DFT results

ZrTiCu, (110) film, about 9 Å thick by r2SCAN meta-GGA → work function 3.91 eV
ordered Zr0.25Ti0.75Te2, sheet by DFT (PBEsol) → work function 5.00 eV
orthorhombic Nb2CuSi2(100) surface [Immm], 12.8 Å thick film by HSE03 → work function 4.26 eV
trigonal TiNiAl2(11-20) surface [P3m1], 8.4 Å thick film by HSE06 hybrid DFT → work function 3.52 eV
Pd5SnTe2, Pd(Sn)^{0} in a sheet, supercell of 32 atoms by r2SCAN meta-GGA → work function 4.60 eV
Ca2PdAu, (010) film, film thickness ~9 Å, plane indexed on the ordered lattice, Pt replacing the outermost Au atoms by DFT-LDA → work function 2.92 eV
orthorhombic Ta2NbAsP2(010) surface [Amm2], 10.0 Å thick film by r2SCAN meta-GGA → work function 4.28 eV
Mg3Au4Zn [P4/mmm], (110) surface, 6.9 Å film by r2SCAN+SOC → work function 4.27 eV